Simulation summary

Compound, Space group, System, measured, Method, Remark, Result
HfMnO4, #14, -, -, r²SCAN, -, hole mass (harmonic mean over directions) 2.242 m_e; largest spin moment on one atom 2.796 μB
BaHfAsPO8, Cm, +0.8% biaxial strain in the (100) plane, -, HSE06, doubtful, hole mass (harmonic mean over directions) 3.789 m_e
CoAsO4, C2/m, -, -, rev-vdW-DF2, doubtful, hole mass (harmonic mean over directions) 3.693 m_e
Li2BaNb2O7, #139, at the lattice parameters of Li2SrNb2O7, -, SCAN, -, hole mass (harmonic mean over directions) 1.542 m_e
CsRbMgI4, #65, -, -, r2SCAN+rVV10, -, hole mass (harmonic mean over directions) 1.173 m_e
La3CuHfS7, P63, -, -, r²SCAN, doubtful: it relaxed to a cell whose proportions differ from the given one's by over 8%, hole mass (harmonic mean over directions) 1.482 m_e; shear modulus (Hill average) 18.47 GPa; Young's modulus (Hill average) 49.93 GPa; elastic constant C11 91.39 GPa; elastic constant C12 35.69 GPa
LaCN2Cl, #11, -3.6% (001) biaxial strain, -, PBEsol, doubtful, hole mass (harmonic mean over directions) 0.901 m_e
carbon disulfide, #136, -, -, rVV10, doubtful, hole mass (harmonic mean over directions) 1.017 m_e
Pb4ZnSeTe4, #160, -, -, r²SCAN, -, hole mass (harmonic mean over directions) 0.513 m_e
Ruddlesden-Popper strontium orthotitanate, -, +1% (001) biaxial strain, -, PBEsol, -, "hole mass (harmonic mean over directions) 1.467 m_e; energy relative to the unstrained cell 2.044 meV/atom; mean in-plane stress, positive in tension 2.595 GPa"
CsAlS2, #15, -, -, PBEsol, -, hole mass (harmonic mean over directions) 1.820 m_e
Li2AlH5, #123, -, -, r2SCAN+SOC, -, hole mass (harmonic mean over directions) 0.798 m_e
tetragonal BiOBr, P4/nmm, -1.5% biaxial strain in the (001) plane, -, rev-vdW-DF2, -, "hole mass (harmonic mean over directions) 1.013 m_e; median energy of the optical transitions 5.259 eV; energy relative to the unstrained cell 4.281 meV/atom; mean in-plane stress, positive in tension -2.134 GPa"
copper(I) oxide, #224, +4.5% [110]/[001] shear strain, unstrained Cu2O (Pn-3m): hole mass = 0.58 m_e (cyclotron resonance), BEEF-vdW, -, hole mass (harmonic mean over directions) 0.598 m_e; energy relative to the unstrained cell 0.863 meV/atom; shear stress 0.459 GPa
Be2HgZn2Se5, #160, -, -, PBEsol, -, hole mass (harmonic mean over directions) 0.345 m_e
Li2TlICl2, I-42m, -, -, LDA, -, hole mass (harmonic mean over directions) 1.047 m_e